formula & symmetry & case & method & remark & result \\
\hline
PtAl$_{2}$ intermetallic & Fm$\bar{3}$m & fluorite-type structure, under a constant hydrostatic tension of 2 GPa, in shear on (001) along [110], other stresses relaxed, stress and strain counted from the hydrostatic state & r²SCAN & not checked against measurements; approximate; only a few wavevectors were tested & true stress at the first instability (by a soft phonon) 5.25 GPa; engineering shear strain at the first instability 11.0 % \\
IrAl3 & P63/mmc & Na3As-type structure, in shear on (0001) along [-12-10], other stresses relaxed & r²SCAN & not checked against measurements; approximate; only a few wavevectors were tested & true stress at the first instability (an elastic one) 9.85 GPa; engineering shear strain at the first instability 19.6 % \\
Al$_{3}$Sc intermetallic & Pm$\bar{3}$m & L12 structure, in uniaxial strain normal to (110), lateral lattice held & r²SCAN & not checked against measurements; approximate; only a few wavevectors were tested & true stress at the first instability (by a soft phonon) 14.7 GPa; engineering tensile strain at the first instability 22.4 % \\
NbAl$_{3}$ intermetallic & I4/mmm & D022 structure, in compression along [100], other stresses relaxed & r²SCAN & not checked against measurements; approximate; only a few wavevectors were tested & true stress at the first instability (by a soft phonon) 23.2 GPa; engineering compressive strain at the first instability 11.2 % \\